First-principles data

DD-r2SCANH with spin-orbit coupling predicts that BiOS (#139) has an excess of the least direct gap over the band gap by DD-r2SCANH of 0.61 eV.

r2SCAN+rVV10 predicts that a neutral Rh vacancy in Cr2Rh3 (I4/mmm) has a change of the net moment by a vacancy of 0.52 μB.

DFT-r2SCAN gives SbAsSe3 (Pnma) an electronic permittivity by r2SCAN of 17.58.

DFT-HSE06 predicts that I4KRbZn (#11) has a calculated band gap of 4.20 eV.

DFT-HSE06 gives GeIn2Se (#122) a calculated least direct gap of 0.49 eV and a calculated band gap with spin-orbit coupling of 0.39 eV.

r2SCAN+rVV10 gives As3BiIn4 (#215) a density of 6.10 g/cm³, an energy above competing phases of 37 meV/atom, a cohesive energy of 3.03 eV/atom and a states at Fermi level of 0.00 per eV per atom.

the study of a defect (r2SCAN+rVV10, against HSE06's band edges, with one trapped carrier's self-interaction removed) predicts that the K_Sn defect in O3Rb4Sn (#61) has a defect's formation energy in mid-gap, under the growth that favours it of 1.02 eV.

r2SCAN+rVV10 predicts that GeIrU (#62) has a bulk modulus of 162 GPa.

DFT-r2SCAN predicts that Hf3NTl (#221) has a volume of 17.7 Å³/atom.

DFT-r2SCAN predicts that CaDy2Te4 (2 0 1) (#12) (remark: about 0.4 eV less on a face of like energy; 4f levels left out) has a semilocal ionisation energy of 5.45 eV and a semilocal electron affinity of 4.17 eV.

DFT-r2SCAN predicts that Cu3La2Zn2 (#63) has a mean energy of a set of vacancies of 0.97 eV.

DFT-r2SCAN predicts that the (0001) surface of Y2AgZn16 (R3m) (remark: on the YZn3 side of (0001), C next to Y, H to Y and Zn) has a barrier to splitting adsorbed CH4 in r2SCAN of 1.35 eV, a barrier to splitting gaseous CH4 in r2SCAN of 1.144 eV and a transition-state energy for splitting CH4 in r2SCAN of 1.14 eV.